DFT results

[GGA-PBEsol] Sc5PdIn4 (space group P4/mmm, #123) (remark: without LO-TO splitting): ω_max(Γ) = 247 cm^-1
[MACE-MPA-0 (machine-learned potential)] ZrSnTeS3, sheet (remark: doubtful: differences from other cells or methods may come from unequal k-meshes, smearings or other settings): average two-dimensional elastic modulus E_2D = 44.87 N/m
[rVV10] Hf3V2Se9Te (space group P3m1, #156): density of states within about 0.4 eV of the Fermi energy = 0.434 states/eV per atom, spin polarization near E_F = 64.27 %, max. atomic spin moment m_s = 1.332 μ_B
[SCAN+rVV10] W, under uniaxial strain of -2.25% in the [111] direction (remark: doubtful): strain energy = 11.68 meV per atom
[GGA-PBEsol] AmAs (space group R-3m, #166) (remark: not the ground state): calculated density = 10.75 g cm⁻³, mean nearest-neighbour (NN) spacing = 2.907 angstrom, length of lattice vector a = 4.113 angstrom, c-axis length = 10.06 angstrom, average As-site bond length (6 nearest neighbors) = 2.907 angstrom
[HSE] Sr4CrFeO6 (space group C2/m, #12), under uniaxial strain of +1.6% in the [001] direction: magnetic moment = 0.00 μB per atom
[GGA-PBEsol] La2Rh2PdSn3 (space group Amm2, #38): density of states within about 0.2 eV of the Fermi energy = 0.635 states/eV per atom
[MACE-MPA-0 (machine-learned potential)] KBa2O6Br (space group Fm-3m, #225): lowest q = 0 optical phonon frequency ν_opt (minus sign if imaginary) = 28.87 cm^-1
[r²SCAN] CsTlCu2Br4 (space group I222): transverse wave speed c_T in a polycrystalline solid = 0.859 km s⁻¹, Debye temperature (elastic) = 88.00 K
[HSE] Nb7Sn (space group I4/mmm), +2.4% biaxial strain in the (110) plane: density of states within about 0.2 eV of the Fermi energy = 0.968 states/eV per atom
[HSE] EuZnSbF (space group P4/nmm, #129), applied [001]–[100] shear of +0.75%: max. atomic spin moment m_s = 6.719 μ_B
[DD-r²SCANH] PbCrF4 (space group C2/m, #12): max. atomic spin moment m_s = 3.773 μ_B
[GGA-PBEsol] ZnTi2O4 (space group Fd-3m), -2% biaxial strain in the (111) plane: mean atomic volume = 10.5 Å^3/atom
[optB88-vdW] CdPbTe2 (space group P4/mmm, #123): density of states within about 0.2 eV of the Fermi energy = 0.288 states/eV per atom, Fermi-surface average of v_F = 4.305 10⁵ m/s, G_VRH = 21.45 GPa, Young's modulus E in the Hill approximation = 55.53 GPa, elastic modulus C11 = 73.66 GPa, elastic modulus C12 = 46.71 GPa
[r²SCAN+D3(BJ)] Mo2WVSe5Te3 (space group Pm) (remark: doubtful: the average over energy may be far from the value at the Fermi level itself, and can even change the other way): density of states within about 0.4 eV of the Fermi energy = 0.390 states/eV per atom
[TM] MgSc3Pt2 (space group P4/mmm, #123), same cell size and shape as MgSc3Ni2: density of states within about 0.2 eV of the Fermi energy = 0.835 states/eV per atom
[SevenNet-l3i5 (machine-learned potential)] ScNi4Co (space group F-43m): mean atomic volume = 12.5 Å^3/atom
[PET-OMat-S (machine-learned potential)] Ru12Al2Ge (space group I4/m, #87): formation enthalpy = -0.04 eV per atom
[rVV10] C6HBr2N3O6 (space group C2): theoretical direct band gap = 2.324 eV
[HSE06+D3(BJ)] V2Pt3S6Se4 (space group P3m1, #156): max. atomic spin moment m_s = 1.376 μ_B
[PET-MAD-S 1.6 (machine-learned potential)] Hf5Ga6 (space group Cmmm): G_VRH = 72.51 GPa, Young's modulus E in the Hill approximation = 181.6 GPa, Poisson's ratio (Voigt–Reuss–Hill average) = 0.252, polycrystalline longitudinal sound velocity = 4.468 km s⁻¹, transverse wave speed c_T in a polycrystalline solid = 2.573 km s⁻¹, Debye temperature (elastic) = 324.2 K
[GLLB-SC] Ge3Cl2Br4 (space group P-3m1, #164), (0001) biaxial strain, ε = +2.4%: theoretical direct band gap = 3.811 eV
[SevenNet-l3i5 (machine-learned potential)] CrS2 (space group Pa-3, #205) (remark: doubtful: it includes the strain energy of another functional's geometry): energy relative to the 1T phase = 23.92 meV per atom
[HISS] FePt2Mn (space group Pmmm, #47) (remark: not the ground state; doubtful: the cell isn't fully relaxed): density of states within about 0.2 eV of the Fermi energy = 0.210 states/eV per atom, spin polarization near E_F = -20.50 %, max. atomic spin moment m_s = 4.429 μ_B